DFT results

We ran r2SCAN meta-GGA on a (100)-oriented surface of ordered inverse spinel magnesium orthotitanate (Mg3TiO4-terminated, with 2 O and 2 Mg beneath, from the bulk band edges) and found that its EA is 3.20 eV.
When a (11-20)-oriented surface of BaBAsO5 (P3121) (terminated by 2 O, with 2 O, Ba2As2, 2 O, B (out of BaBAs), O, 2 O, a half layer of O and 2 B beneath, from the bulk band edges) is calculated with HSE06 hybrid DFT, the EA is 2.26 eV.
We ran HSE06 hybrid DFT on a (10-17)-oriented surface of barium tin niobium oxide Ba6SnNb4O18 (R-3m) (terminated by a half layer of O, with Sn beneath, from the bulk band edges) and found that its EA is 1.95 eV.
We ran HSE06 hybrid DFT on a (012)-oriented surface of C20H28N8Na2NiO6 (P-1) (terminated by N (out of NH), with H (out of 3 H), C (out of C2O), H (out of CNH), CN (out of C2NH2), H (out of CH), C (out of CH), CH2 (out of C2NH2), OH, CN (out of CNH), CO (out of C2O), 2 H (out of 3 H), Na, H (out of NH) and C beneath, from the bulk band edges) and found that its EA is 1.80 eV.
We ran HSE06 hybrid DFT on a (100)-oriented surface of bismuth octaborate (Bi2B8O15) (P-1) (BiB2O7-terminated, with BO beneath, from the bulk band edges) and found that its EA is 2.03 eV.
We ran HSE06 hybrid DFT on the (010) surface of FeAs2 (Pnnm) (ending in As over Fe, from the bulk band edges) and found that its EA is 4.53 eV.
When a (100)-oriented surface of rubidium gadolinium copper sulfide Rb2Gd4Cu4S9 (C2/m) (terminated by a half layer of S, with Rb beneath, from the bulk band edges) is calculated with r2SCAN meta-GGA, the EA is 2.96 eV.
We ran HSE06 hybrid DFT on a (100)-oriented surface of Pb9O4Br10 (P4/n) (Pb-terminated, with 2 Br beneath, from the bulk band edges) and found that its EA is 2.80 eV.
When a (101)-oriented surface of ordered AgIn0.5Al0.5Te2 (I-4) (Ag-terminated, with Te and Ag beneath, from the bulk band edges) is calculated with r²SCAN+rVV10, the EA is 4.17 eV.
When a (10-1)-oriented surface of Ca4SiN4 (P21/c) (Si-terminated, with N beneath, from the bulk band edges) is calculated with HSE06 hybrid DFT, the EA is 1.89 eV.
When a (0001)-oriented surface of shandite Co3InSnS2 (In-terminated, with S beneath, from the bulk band edges) is calculated with HSE06 hybrid DFT, the EA is 4.41 eV.
When the (001) surface of Sr2MoO4 (Pbca) (ending in half a plane of O over O, Sr2Mo, O, 2 O and O, from the bulk band edges) is calculated with r²SCAN+U, the EA is 2.70 eV.
We ran r2SCAN meta-GGA on a (100)-oriented surface of iridium germanide Ir4Ge5 (P-4c2) (terminated by a half layer of Ge, with Ge and Ge beneath, from the bulk band edges) and found that its EA is 4.42 eV.
We ran r²SCAN+rVV10 on a (010)-oriented surface of Cs(NH3)OH (P21/c) (H-terminated, with N beneath, from the bulk band edges) and found that its EA is 0.08 eV.
We ran r2SCAN meta-GGA on a (10-11)-oriented surface of trigonal gadolinium trihydride (terminated by 2 H, with H and Gd beneath, from the bulk band edges) and found that its EA is 3.96 eV.
We ran HSE06 hybrid DFT on a (100)-oriented surface of strontium magnesium fluoride (SrMgF4) (Cmc21) (SrMgF4-terminated, with SrMgF4 beneath, from the bulk band edges) and found that its EA is -0.17 eV.